DFT results

[GGA-PBEsol] α-cristobalite SiO2(101) with 4.9 single silanols per nm², band of the C-C stretch of CH bonded to two C and Ru (mixed with the skeletal bend at Ru bonded to five C and two O; the lower in wavenumber of 2 such; one mode per cell) at the reacting site after the step O-H* + RuCp2 → O-Ru(C5H5)* + CpH, 1.6 nm² cell (remark: the product may have lower forms): mean length of the stretching bonds = 1.440 Å
[r2SCAN+rVV10] Si(100)-(2×1)-H phase with all dimers doubly occupied as H–Si–Si–H, band of the antisymmetric C-H stretch of CH3 bonded to C (2 modes per cell) at the reacting site after the step Si-H* + Hf(NEtMe)4 → Si-NEtMe* + HfH(NEtMe)3, slab model with a cell area of 1.2 nm² (remark: the product may have lower forms): mean length of the stretching bonds = 1.093 Å, Cartesian force constant between the bond's two atoms (along the bond) = 29.9 eV/Å²